DFT results

orthorhombic strontium tin oxide (Imma), (100) in-plane biaxial strain of +2%; DFT-HSE06; maximum first-shell bond length around oxygen: 2.095 Å; strain component in the direction normal to (100): -1.282 %
orthorhombic V4O9 (Pnma), +1.5% uniaxial strain parallel to [010]; DFT-r2SCAN; maximum first-shell bond length around oxygen: 2.000 Å; ⟨ε⊥⟩: -0.777 %
KSeO4 (P-1), +1.5% uniaxial strain along [100]; DFT-HSE06; maximum first-shell bond length around oxygen: 1.615 Å; ⟨ε⊥⟩: -0.479 %
monoclinic CaGe2O5, (100) in-plane biaxial strain of +2.4%; DFT-r2SCAN; maximum first-shell bond length around oxygen: 1.975 Å; strain component in the direction normal to (100): -1.081 %
monoclinic ZrMoWO8 (Cm), -0.75% uniaxial strain parallel to [010]; DFT-PBEsol; maximum first-shell bond length around oxygen: 1.817 Å; ⟨ε⊥⟩: 0.505 %
C2H18CdN2O12S2 (P-1), +1.6% biaxial strain in the (001) plane; HSE06+D3; maximum first-shell bond length around oxygen: 1.481 Å
N-diniobium pentoxide, (001) in-plane biaxial strain of -1.2%; DFT-HSE06; maximum first-shell bond length around oxygen: 1.986 Å; strain component in the direction normal to (001): 0.557 %
Bi2TeO6 (Aea2), -0.75% biaxial strain in the (001) plane; DFT-r2SCAN; maximum first-shell bond length around oxygen: 2.376 Å; strain component in the direction normal to (001): 0.370 %
monoclinic C6Cl4O2 (P21/c), (001) in-plane biaxial strain of -0.75%; HSE06+D3; maximum first-shell bond length around oxygen: 1.212 Å
triclinic C11H6ClO3P (P-1), at 4.5 GPa; r²SCAN+D3(BJ); maximum first-shell bond length around oxygen: 1.399 Å; (V − V0)/V0: -17.32 %
β-plumbous oxide (Pbcm), -1% uniaxial strain parallel to [010]; r²SCAN+rVV10; maximum first-shell bond length around oxygen: 2.474 Å; ⟨ε⊥⟩: 0.226 %
C5FeO5 (C2/c), at 2 GPa; r²SCAN+D3(BJ); maximum first-shell bond length around oxygen: 1.144 Å; (V − V0)/V0: -11.54 %